Computed values

## amorphous-phase InGaZnO4, O atom (bonded to 1 In, 1 Ga and 2 Zn; 2.75 Å from the defect) at interstitial H (charge -1; as H on metal; nearest metals Ga at 1.6 Å, Zn at 2.0 Å, Ga at 2.8 Å, In at 3.0 Å and Ga at 3.3 Å)
r²SCAN results
remark: not checked against measurements; a learned potential made the glass; usually not the lowest form at this charge; includes a lasting rearrangement of the glass; without the cell's charged background, about 0.2 eV higher per unit of positive charge; with the core hole its sign may differ
initial-state O 1s core-level binding energy shift relative to the O average in the defect-free film: 0.02 eV
initial-state ΔBE(O 1s) vs. the same atom without the defect: 0.11 eV